Simulation summary

At the vdW-DF2 level, Ti<sub>2</sub>CN in P-6m2 shows an E<sub>form</sub> of -1.4 eV per atom.
At the PBEsol level, rock-salt TaC in Fm-3m (remark: doubtful) shows a N(E) within ~0.4 eV of E<sub>F</sub> of 0.310 states/eV per atom.
According to PBEsol, W<sub>2</sub>VN<sub>3</sub> in P-6m2 has a ρ<sub>0λ</sub> within the basal plane of 7.466 10⁻¹⁶ Ω m², a ρλ along the c-axis of 7.258 10⁻¹⁶ Ω m², a VRH Poisson's ratio of 0.260, a polycrystalline longitudinal elastic wave velocity v<sub>l</sub> of 7.114 km/s, a speed of sound (shear waves, polycrystal) of 4.052 km/s and a θ<sub>D</sub> from the mean sound velocity of 632.4 K.
According to PET-OMAD-S (machine-learned potential), Y3ZrB8 in P6/mmm has a cell volume per atom of 11 A^3/atom.